DFT results

Task: estimate the r²SCAN+rVV10 result for PtTh6C4 in Cmcm, no. 63.
Answer: ΔHf -0.58 eV atom⁻¹

Task: estimate the r²SCAN+rVV10 result for spinel ZnGa2O4 in Fd-3m.
Answer: ΔHf -2.07 eV atom⁻¹

Q: What does r²SCAN give for MnMoTa4 in P4/mmm, no. 123?
A: The ΔHf is -0.10 eV atom⁻¹.

Q: What does r²SCAN give for Al2Ca5Sb6 in Pbam, no. 55?
A: The ΔHf is -0.95 eV atom⁻¹.

Task: estimate the r²SCAN result for Ta8CN7 in Fm-3m, no. 225.
Answer: ΔHf -0.95 eV atom⁻¹

Q: What does r²SCAN give for RuSi4P4 in P1?
A: The ΔHf is -0.41 eV atom⁻¹.

Q: What does r²SCAN+U give for Fe7O20P4 in P-1, no. 2?
A: The ΔHf is -2.08 eV atom⁻¹.

Q: What does HSE give for GeW2O8 in P2/c?
A: The ΔHf is -1.87 eV atom⁻¹.

Task: estimate the r²SCAN result for RuZr3O in Pnma, no. 62.
Answer: ΔHf -1.43 eV atom⁻¹

Task: estimate the HSE result for NbAlO4 in Cmmm, no. 65.
Answer: ΔHf -2.86 eV atom⁻¹

Task: estimate the r²SCAN result for SrCu2As2 in I4/mmm.
Answer: ΔHf -0.61 eV atom⁻¹

Task: estimate the r²SCAN result for Ti2NbCo3 in Imma.
Answer: ΔHf -0.30 eV atom⁻¹

Task: estimate the r²SCAN+rVV10 result for Cu2La4O in I4/mmm, no. 139.
Answer: ΔHf -0.93 eV atom⁻¹

Task: estimate the r²SCAN result for SrCu2GeS4 in P3221.
Answer: ΔHf -0.94 eV atom⁻¹

Q: What does r²SCAN give for RePO5 in C2/c, no. 15?
A: The ΔHf is -2.01 eV atom⁻¹.

Q: What does r²SCAN give for antiperovskite TlEr3C?
A: The ΔHf is -0.67 eV atom⁻¹.

Task: estimate the r²SCAN result for HoTi2Ga4 in I4/mmm.
Answer: ΔHf -0.61 eV atom⁻¹

Task: estimate the r²SCAN+rVV10 result for Ag2CdSnSe3S in Pc.
Answer: ΔHf -0.40 eV atom⁻¹

Q: What does r²SCAN+rVV10 give for Ga4SnSb2Te in I-42m?
A: The ΔHf is -0.19 eV atom⁻¹.

Task: estimate the r²SCAN result for Zr2NiAl3 in R-3m.
Answer: ΔHf -0.63 eV atom⁻¹

Task: estimate the r²SCAN result for Zn3CoSc4 in P4/mmm, no. 123.
Answer: ΔHf -0.39 eV atom⁻¹

Q: What does r²SCAN give for Er2Na2B2SeO10 in P21/c, no. 14?
A: The ΔHf is -2.53 eV atom⁻¹.

Task: estimate the r²SCAN result for K3LiAu8 in R3m.
Answer: ΔHf -0.32 eV atom⁻¹

Task: estimate the r²SCAN result for ordered Mg0.4Cd0.6Te0.2S0.8 in Cmc21, no. 36.
Answer: ΔHf -1.08 eV atom⁻¹